First-principles data

According to DD-PBE0 on HSE06 geometries, the N-Cu pair (N_O–Cuᵢ) in sapphire (Al₂O₃) (charge +1, spin 1/2, about C1 symmetry, nucleus: Cu with 1 N at 1.90 Å, 5 O at 1.96 to 2.05 Å and 2 Al at 2.22 to 2.25 Å, part of the defect and with the most spin) (remark: not checked against measurements) has a ⁶³Cu NQCC (eQV_zz/h) of -100 MHz.